DFT results

At the RPA, on RPBE's structures level, the (001) surface plane of InAgZr (Pnma, #62) (sites: 1) shows a RPA adsorption energy of H of -0.14 eV, a RPA adsorption energy of OH of -0.22 eV and a RPA relative adsorption energy E<sub>ad</sub>(H) − E<sub>ad</sub>(OH) of 0.08 eV.
At the r2SCAN+rVV10 level, the (10-10) surface plane of AlZnLa<sub>3</sub>SeS<sub>6</sub> (P6<sub>3</sub>, #173) shows a depth of the valence band maximum below the vacuum level in semilocal DFT of 5.56 eV and an EA (semi-local DFT) of 3.07 eV.
According to r2SCAN+rVV10, a neutral Te vacancy in Ca3GeTe4 (R3m) (Te-rich) has a defect formation energy of 3.46 eV.
According to HSE, Ag<sub>3</sub>In<sub>2</sub>As<sub>3</sub>O<sub>12</sub> (R-3c, #167) has a net spin moment of 0.00 μ_B/atom.
According to r2SCAN+rVV10, Sc<sub>2</sub>Cs<sub>3</sub>Te<sub>4</sub> (P-3m1, #164) has a density ρ of 4.51 g cm⁻³, an energy relative to competing phases of 88 meV atom⁻¹, an E<sub>coh</sub> of 3.61 eV/atom and a DOS at E<sub>F</sub> of 0.37 per eV per atom.
At the r²SCAN level, AlMn<sub>2</sub>B (Cmcm, #63) shows a mean atomic volume of 11.2 Å^3/atom.
According to r²SCAN, SnCo<sub>2</sub>Mg<sub>2</sub>Ge (P4/nmm, #129) has a net spin moment of 0.00 μ_B/atom.
According to r2SCAN+rVV10, the (001) surface plane of beta-strontium orthosilicate (P2<sub>1</sub>/c, #14) (remark: about 1.3 eV more on a face of like energy) has a depth of the valence band maximum below the vacuum level in semilocal DFT of 4.51 eV and an EA (semi-local DFT) of -0.92 eV.
At the r²SCAN level, Au<sub>2</sub>Ta<sub>5</sub>TiHf<sub>2</sub> (Pmma, #51) shows a net spin moment of 0.00 μ_B/atom.
According to r²SCAN, CuAlSi2P4 (I-4) has a shear modulus of 63 GPa and an elastic modulus (E) of 156 GPa.
According to r²SCAN, TiIr2 (Cmcm) has a mean atomic volume of 14.7 Å^3/atom.
At the r2SCAN+rVV10 level, K2SbH (P31) shows a mean atomic volume of 36.1 Å^3/atom.